added Pt atom in a-Si2N2O, in charge state +3, EF = (E_VBM + E_CBM)/2, averaged over the most favourable site per cell
functional: HSE06 on r²SCAN geometries
remark: not checked against measurements; a learned potential made the glass; charge or spin leaves the guest in some cells; the guest binds to a flaw of the glass in some cells
solution energy relative to a free Pt atom: 3.10 eV

a-SiO2 with OH:Si = 1:6 (Si36O75H6 cell), one NO molecule, lowest-energy site in one cell, centered 3 Å from the nearest atom of the pristine glass, shortest contact N–O 3.00 Å
functional: PBE0-D3(BJ) on r²SCAN+rVV10 geometries
remark: not checked against measurements; the glass is a bond-switching model; the search can miss sites where the gas takes an electron or reacts
energy of solution from the gas phase (negative if energetically favourable): -0.26 eV

palladium silicide (Pd2Si) in P-62m, hexagonal, Cu-for-Pd substitution (Cu_Pd), lowest-energy inequivalent site, rich limits bounded by the elemental phases or spontaneous vacancy formation, competing compounds not considered
functional: optB86b-vdW on r²SCAN geometries
remark: not checked against measurements
heat of solution of bulk copper at the Pd-rich limit: 0.87 eV
heat of solution of bulk copper at the Si-rich limit: -0.14 eV

vanadium aluminum carbide (V2AlC) in P6_3/mmc, hexagonal, Au-for-Al substitution (Au_Al)
functional: PBEsol on r²SCAN geometries
remark: not checked against measurements
Au impurity formation energy, referenced to bulk Au and bulk Al: 0.34 eV

RhSi in Pnma, interstitial S, most stable site, S next to 1 Si and 3 Rh, host Si displaced off the lattice sites, S taken from S2 gas
functional: r²SCAN+rVV10 on rescaled r²SCAN geometries
remark: not checked against measurements
heat of solution without zero-point correction: 2.93 eV
zero-point-corrected dissolution energy (zero-point term from r²SCAN): 2.99 eV

RuTi in Pm-3m, Au on Ru's site, rich limits set by the pure elements or spontaneous vacancies, ignoring other compounds
functional: r2SCAN
remark: not checked against measurements
heat of solution of bulk gold at the Ru-rich limit: 1.76 eV
heat of solution of bulk gold at the Ti-rich limit: 0.06 eV

tungsten disilicide (WSi2) in I4/mmm, tetragonal, Fe-for-W substitution (Fe_W)
functional: optB86b-vdW on r²SCAN geometries
remark: not checked against measurements; may not be converged with the cell's size
Fe impurity formation energy, referenced to bulk Fe and bulk W: 0.96 eV

Ni2Al3 in P-3m1, trigonal, Cd-for-Ni substitution (Cd_Ni)
functional: r2SCAN
remark: not checked against measurements
Cd impurity formation energy, referenced to bulk Cd and bulk Ni: 2.62 eV

hafnium mononitride (HfN) in Fm-3m, cubic, Zr-for-Hf substitution (Zr_Hf)
functional: r2SCAN
remark: not checked against measurements
Zr impurity formation energy, referenced to bulk Zr and bulk Hf: -0.18 eV

nickel monoaluminide (NiAl) in Pm-3m, cubic, Bi-for-Ni substitution (Bi_Ni), Δμi ≤ 0 and vacancy E_f ≥ 0 as the only bounds on the rich limits, no limits from other compounds
functional: optB86b-vdW on r²SCAN geometries
remark: not checked against measurements; may not be converged with the cell's size
heat of solution of bulk bismuth at the Ni-rich limit: 5.25 eV
heat of solution of bulk bismuth at the Al-rich limit: 4.19 eV

RuSi in Pm-3m, Mn on Ru's site, rich limits set by the pure elements or spontaneous vacancies, ignoring other compounds
functional: RPBE on r²SCAN geometries
remark: not checked against measurements
heat of solution of bulk manganese at the Ru-rich limit: -0.27 eV
heat of solution of bulk manganese at the Si-rich limit: -0.74 eV

added Ni atom in a-HfSiO4, in charge state -1, EF = (E_VBM + E_CBM)/2, averaged over the most favourable site per cell
functional: PBEsol on r²SCAN geometries
remark: not checked against measurements; a learned potential made the glass
insertion energy relative to bulk Ni: 3.83 eV
solution energy relative to a free Ni atom: -1.63 eV